amorphous InGaZnO₄ generated with a cooling rate of 3 K/ps, O atom (bonded to 2 In and 1 Ga; 2.54 Å from the defect) at an O vacancy holding one H (charge +1; as H on metal; the missing O was bonded to 3 In and 1 Zn; nearest metals In at 2.1 Å, In at 2.1 Å, In at 2.5 Å, Zn at 2.7 Å and Ga at 3.1 Å) by DFT-r2SCAN (remark: not checked against measurements; a learned potential made the glass; without the cell's charged background, about 0.2 eV higher per unit of positive charge; with the core hole its sign may differ) => initial-state oxygen 1s core-electron binding energy minus its mean value in the film without defects -0.17 eV, initial-state ΔBE(O 1s) vs. the same atom without the defect 0.44 eV